First-principles data

A Ga atom (neighbours O at 1.79, 1.83 and 1.88 Å; H at 1.57 Å; nearest metal Ga at 3.00 Å; 1.57 Å from the defect) at interstitial H (charge -1; as H on metal; nearest metals Ga at 1.6 Å, In at 2.3 Å, Zn at 2.7 Å, Ga at 3.0 Å and Ga at 3.0 Å) in reduced-density amorphous InGaZnO4 (ρ = 4.75 g cm⁻³) was studied in LAK ΔSCF on r²SCAN geometries (remark: not checked against measurements; a learned potential made the glass; usually not the lowest form at this charge; includes a lasting rearrangement of the glass; without the cell's charged background, about 0.2 eV higher per unit of positive charge), where its core-level Ga 2p binding-energy shift (relative to its element's mean in the defect-free film) equals -0.47 eV. A Zn atom (neighbours O at 1.90, 1.97, 1.99 and 2.02 Å; nearest metal Zn at 2.78 Å; 2.25 Å from the defect) at an O vacancy (charge +2; the missing O was bonded to 3 In and 1 Zn; nearest metals In at 2.1 Å, In at 2.2 Å, Zn at 2.3 Å, In at 2.7 Å and Zn at 3.2 Å) in amorphous In-Zn mixed oxide with a molar In-to-Zn ratio of 2:1 was studied in HSE06 ΔSCF on r²SCAN geometries (remark: not checked against measurements; a learned potential made the glass; includes a lasting rearrangement of the glass; without the cell's charged background, about 0.2 eV higher per unit of positive charge), where its core-level Zn 2p binding-energy shift (relative to its element's mean in the defect-free film) equals -0.18 eV.